Simulation summary

Within r2SCAN, LiCaC2N (#1) is found to have a density of 2.16 g/cm³ and a cohesion energy of 5.22 eV/atom.
Within r2SCAN+rVV10, BaPtF6 (#148) is found to have a density of 6.72 g/cm³, an energy relative to the most stable decomposition products of -216 meV per atom and a cohesion energy of 4.42 eV/atom.
Within PBE, Fe6AlSi (#123) is found to have a magnetic moment per atom of 1.37 μB/atom. Measurements on Fe3Al0.5Si0.5 (alloy, Fm-3m) find a saturation moment per atom of 1.18 μB (spontaneous magnetisation at 300 K, vibrating sample magnetometer).
Rb2CuAsSe4 (Fddd) was studied in r2SCAN+rVV10, where its magnetic moment per atom equals 0.00 μB/atom.